With DFT (r2SCAN), we obtain for LaScAl2O6 (lanthanum scandium aluminum oxide) in R32 a calculated band gap Eg of 4.42 eV.

With DFT (LDA), we obtain for SnGe3Se3Te in Pm (remark: doubtful: the gap is so narrow that the bands may be inverted) a hole eff. mass (directional harmonic avg.) of 0.247 m₀.

Calculations on NiAs-type CrSb in P63/mmc (+2% uniaxial strain along [11-20], other dimensions held) with PET-OMat-S (machine-learned potential) yield an energy relative to the unstrained structure of 3.404 meV atom⁻¹ and an applied uniaxial stress (σ > 0 for tension) of 2.555 GPa.

Calculations on delafossite copper indium oxide (+1% biaxial strain in the (10-10) plane) with DFT (PBEsol) (remark: doubtful) yield an average in-plane stress (tensile positive) of 2.610 GPa.

With MACE-MPA-0 (machine-learned potential), we obtain for tin difluoride in P42/mnm (remark: doubtful) a relative energy E_rel (reference: P212121 structure) of 91.38 meV atom⁻¹.

Calculations on SmVSb3 (samarium vanadium antimonide) in Pbcm with DFT (PBE) yield an average volume per atom of 24.7 Å3/atom.

Calculations on InScNAs in P3m1 with PET-OMAD-S (machine-learned potential) yield an average volume per atom of 20.1 Å3/atom.

Calculations on MnS in P63/mmc with SevenNet-0 (machine-learned potential) (remark: not the ground state) yield a softest optical mode frequency at q = 0 (negative if unstable) of -136.6 cm^-1.

With PET-OMAD-S (machine-learned potential), we obtain for Al3Sn intermetallic in P63/mmc a K0 of 63 GPa.

Calculations on SnPb4SSe4 in C2/m with optB88-vdW (remark: doubtful) yield a hole eff. mass (directional harmonic avg.) of 0.123 m₀.

Calculations on PbCdSe2 (lead cadmium selenide) in R-3m with DFT (r2SCAN) yield a hole eff. mass (directional harmonic avg.) of 0.404 m₀.

With PBE+D3(BJ), we obtain for ZrS2 in P-3m1 (-1.5% biaxial strain in the (0001) plane) an energy relative to the unstrained structure of 5.241 meV atom⁻¹ and an average in-plane stress (tensile positive) of -2.549 GPa.

With hybrid DFT (HSE06), we obtain for lead zirconate titanate 50/50 in P4/mmm a calculated band gap Eg of 2.85 eV.

Calculations on IrCo intermetallic in R-3m (-1.6% biaxial strain in the (11-20) plane) with DFT (PBE) yield a magnetic moment per atom of 0.00 μ_B/atom.

Calculations on Pt4Pd2Si3 (platinum palladium silicide) in Amm2 (+3.38% shear strain between [010] and [100]) with DFT (PBE) yield an average DOS within approximately ±0.2 eV of the Fermi level of 0.232 states/eV per atom, an energy relative to the unstrained structure of 4.304 meV atom⁻¹ and a stress in shear of 2.779 GPa.

Calculations on SnSiO4 in Cmmm (+1% uniaxial strain along [001], other dimensions held) with DFT (PBE) yield a calculated direct band gap of 1.660 eV.